r2SCAN run on NiPd₂CoFe₄ (110) surface (#99), 3.7 Å thin film (remark: doubtful: it includes the strain energy of another functional's geometry) finished: surface energy γ = 2.10 J m⁻²
LDA run on Al₃Ga₂As₃Sb₂ (100) surface (#119), 8.3 Å thin film (remark: doubtful: it includes the strain energy of another functional's geometry) finished: surface energy γ = 0.76 J m⁻²
HSE06 run on CaBiO2Cl (P21/m), (010) surface, 10.2 Å film finished: surface energy γ = 0.55 J m⁻²
PBEsol run on CuPd₂Sc (100) surface (#139), 4.0 Å thin film finished: surface energy γ = 1.79 J m⁻²
SevenNet-0 (machine-learned potential) run on Ni₂Nb (101̄0) surface (#194), 12.3 Å thin film finished: surface energy γ = 1.78 J m⁻²
PET-OMat-S (machine-learned potential) run on Fe₂Nd₂O₃Se₂ (100) surface (#139), 3.9 Å thin film finished: surface energy γ = 0.67 J m⁻²
HSE06 run on Zr3MoAl2N2 (P3m1), (11-20) surface, 6.4 Å film (remark: doubtful: it includes the strain energy of another functional's geometry) finished: surface energy γ = 1.85 J m⁻²
PBEsol run on PdCo₃ (100) surface (#139), 7.2 Å thin film finished: surface energy γ = 2.52 J m⁻²
optB86b-vdW run on BiF₂Cl (001) surface (#63), 14.3 Å thin film (remark: doubtful: it includes the strain energy of another functional's geometry) finished: surface energy γ = 0.48 J m⁻²
r2SCAN run on NiPd₃Co₃ (112̄0) surface (#160), 5.2 Å thin film finished: surface energy γ = 1.84 J m⁻²
r2SCAN run on Ti2Al3 (I4/mmm), (100) surface, 5.6 Å film finished: surface energy γ = 1.56 J m⁻²
PET-MAD-S 1.6 (machine-learned potential) run on Bi₂Hg (101̄0) surface (#164), 15.6 Å thin film finished: surface energy γ = 0.50 J m⁻²